{"formula": "Si(110), with one H on each top Si atom, after replacing 7.2 H per nm² by F", "case": "removal of one surface atom as SiF(g), 1.25 nm² cell", "xc": "rev-vdW-DF2//r²SCAN+rVV10", "remark": "not checked against measurements; an upper bound", "ΔE_removal at the most favorable site found, with any ligands drawn from the surface [eV]": 4.99}